## monoclinic HfO₂, tungsten–vacancy defect pair (W_{Hf}–Vac_{O}), charge -2, spin 1, on the O site with 3 Hf at a mean 2.08 Å, about C1 symmetry, nucleus: W with 4 O at 2.06 to 2.18 Å and 2 Hf at 2.75 to 2.77 Å, part of the defect and with the most spin
HSE06 results
remark: the ground state is unsure
spin-up minus spin-down electron count in the atom's Voronoi cell: 1.304 electrons
N_s↑ − N_s↓ in the atom's PAW sphere: 0.088 electrons
p-orbital spin population in the atom's PAW sphere: 0.004 electrons
d-projected spin magnetization within the atom's PAW sphere: 1.100 electrons
f-electron spin density integrated over the atomic PAW sphere: 0.001 electrons

## 4H-SiC, fluorine replacing carbon next to vanadium replacing silicon, 4H polytype, charge +2, spin 1, on the hexagonal site of C and the quasi-cubic site of Si, about C1 symmetry, nucleus: Si with 4 C at 1.86 to 1.89 Å, 3.09 Å from the atom with the most spin
DD-PBE0 on HSE06 geometries results
spin-up minus spin-down electron count in the atom's Voronoi cell: 0.009 electrons